compound & symmetry & system & functional & average lattice parameter a referred to the host unit cell [angstrom] \\
\hline
W & Im-3m & ordered alloy with Pb on 1 of 16 W sites, neutral W15Pb cell of symmetry Pm-3m & RPBE & 3.221 \\
copper (Cu) & Fm-3m, No. 225 & ordered alloy with Ru substituting for 1 of 16 Cu atoms, neutral Cu15Ru cell, space group Im-3m & r²SCAN & 3.593 \\
Ge & Fd-3m & ordered alloy with Sn on 1 of 16 Ge sites, neutral Ge15Sn cell of symmetry F-43m & r²SCAN & 5.742 \\